Calculated properties

[PET-OMat-S (machine-learned potential)] Ga4N3As [Pmm2], +0.75% shear strain between [010] and [100]: strain energy per atom = 0.149 meV/atom, shear stress = 0.414 GPa
[GFN1-xTB (tight binding)] CuAu-ordered AlGaAs2 [P-4m2], +3% biaxial strain in the (110) plane, other dimensions held: strain energy per atom = 15.37 meV/atom, mean in-plane stress (negative in compression) = 3.304 GPa
[DFT-r2SCAN] Ge7Si [P3m1], uniaxially strained by -2.25% along [11-20]: strain energy per atom = 5.369 meV/atom, uniaxial normal stress (compression negative) = -3.494 GPa
[PET-OMat-S (machine-learned potential)] Sc2AlGaN4 [P3m1], uniaxially strained by -1.2% along [1-100]: strain energy per atom = 1.004 meV/atom, uniaxial normal stress (compression negative) = -2.079 GPa
[PET-OMAD-S (machine-learned potential)] In2Al8P5Sb5 [Cm], uniaxially strained by +4.5% along [010]: strain energy per atom = 11.02 meV/atom, uniaxial normal stress (compression negative) = 3.126 GPa
[DFT-PBE] Ba2HfO4 [I4/mmm], uniaxially strained by -1% along [001]: strain energy per atom = 0.880 meV/atom, uniaxial normal stress (compression negative) = -1.638 GPa
[GFN1-xTB (tight binding)] In2PAs [Pmm2], (001) plane strained biaxially by +1.5%: strain energy per atom = 2.196 meV/atom, mean in-plane stress (negative in compression) = 0.868 GPa
[rev-vdW-DF2] SnGe3SSe3 [Pm], uniaxially strained by +2.4% along [010]: strain energy per atom = 2.138 meV/atom, uniaxial normal stress (compression negative) = 1.177 GPa
[MS2] hexagonal Y2O3 [P-3m1], (11-20) plane strained biaxially by +3%: strain energy per atom = 14.42 meV/atom, mean in-plane stress (negative in compression) = 5.896 GPa
[DFT-PBEsol] BaSrTi2O6 [I4mm], uniaxially strained by -2% along [100]: strain energy per atom = 4.501 meV/atom, uniaxial normal stress (compression negative) = -5.700 GPa
[SevenNet-l3i5 (machine-learned potential)] ScTaO4 [Cmc2_1], (100) plane strained biaxially by +0.8%: strain energy per atom = 1.078 meV/atom, mean in-plane stress (negative in compression) = 1.628 GPa
[PBE+D3] SnSiO4 [Cmmm], uniaxially strained by +1% along [100]: strain energy per atom = 1.227 meV/atom, uniaxial normal stress (compression negative) = 3.737 GPa